{"formula": "NbOI2", "sg": "C2", "xc": "r2SCAN+D4", "crystal density [g/cm³]": 5.44, "energy above the convex hull of competing phases [meV/atom]": -38}
{"formula": "orthorhombic LiSi3As3", "sg": "No. 36", "xc": "r2SCAN+rVV10", "crystal density [g/cm³]": 3.38, "energy above the convex hull of competing phases [meV/atom]": 33, "crystal binding energy relative to isolated atoms [eV per atom]": 3.83}
{"formula": "rhombohedral Ge2SiI6", "sg": "No. 148", "xc": "r2SCAN+rVV10", "crystal density [g/cm³]": 4.92, "energy above the convex hull of competing phases [meV/atom]": 110, "crystal binding energy relative to isolated atoms [eV per atom]": 2.62}
{"formula": "InAsS", "sg": "P21/m", "xc": "r2SCAN+rVV10", "crystal density [g/cm³]": 5.65, "energy above the convex hull of competing phases [meV/atom]": 47, "crystal binding energy relative to isolated atoms [eV per atom]": 3.39, "density of states at the Fermi energy [per eV per atom]": 0.06}
{"formula": "hexagonal HfTiTa2Al3", "sg": "No. 187", "xc": "r2SCAN", "crystal density [g/cm³]": 9.25, "energy above the convex hull of competing phases [meV/atom]": 36, "crystal binding energy relative to isolated atoms [eV per atom]": 5.76, "density of states at the Fermi energy [per eV per atom]": 0.54}
{"formula": "orthorhombic disodium trisulfide", "sg": "No. 62", "xc": "r2SCAN+rVV10", "crystal density [g/cm³]": 2.25, "energy above the convex hull of competing phases [meV/atom]": 6, "crystal binding energy relative to isolated atoms [eV per atom]": 3.13}
{"formula": "tetragonal ordered BeSe0.5S0.5", "sg": "No. 115", "xc": "r2SCAN", "crystal density [g/cm³]": 3.40, "energy above the convex hull of competing phases [meV/atom]": 16, "crystal binding energy relative to isolated atoms [eV per atom]": 4.33}
{"formula": "monoclinic TiW18O38", "sg": "No. 12", "xc": "r2SCAN+U", "crystal density [g/cm³]": 9.99, "density of states at the Fermi energy [per eV per atom]": 0.03}
{"formula": "cubic Mg4P6N12Te", "sg": "No. 217", "xc": "r2SCAN", "crystal density [g/cm³]": 3.24, "energy above the convex hull of competing phases [meV/atom]": -91, "crystal binding energy relative to isolated atoms [eV per atom]": 4.73}
{"formula": "Mn6AlSi", "sg": "P4/mmm", "xc": "r2SCAN", "crystal density [g/cm³]": 6.30, "energy above the convex hull of competing phases [meV/atom]": 1, "crystal binding energy relative to isolated atoms [eV per atom]": 3.69, "density of states at the Fermi energy [per eV per atom]": 0.55}
{"formula": "tetragonal Cu3MgO4", "sg": "No. 84", "xc": "r2SCAN+U", "crystal density [g/cm³]": 5.74, "energy above the convex hull of competing phases [meV/atom]": 95}
{"formula": "hexagonal Ba3Y4O9", "sg": "No. 182", "xc": "r2SCAN", "crystal density [g/cm³]": 5.55, "energy above the convex hull of competing phases [meV/atom]": 46, "crystal binding energy relative to isolated atoms [eV per atom]": 6.45}
{"formula": "trigonal MgBe3NOF9", "sg": "No. 158", "xc": "r2SCAN+rVV10", "crystal density [g/cm³]": 2.44, "energy above the convex hull of competing phases [meV/atom]": -16, "crystal binding energy relative to isolated atoms [eV per atom]": 4.95}
{"formula": "rhombohedral LiVF6", "sg": "No. 148", "xc": "r2SCAN", "crystal density [g/cm³]": 2.97, "energy above the convex hull of competing phases [meV/atom]": -60, "crystal binding energy relative to isolated atoms [eV per atom]": 4.49}
{"formula": "SO2", "sg": "Aea2", "xc": "optB86b-vdW", "crystal density [g/cm³]": 2.02, "energy above the convex hull of competing phases [meV/atom]": -86, "observed": "SO2 (phase not stated): density 1.928 g/cm³ (82 K)"}
{"formula": "BeSiB2N4", "sg": "I-4", "xc": "r2SCAN", "crystal density [g/cm³]": 3.40, "energy above the convex hull of competing phases [meV/atom]": 135, "crystal binding energy relative to isolated atoms [eV per atom]": 6.26}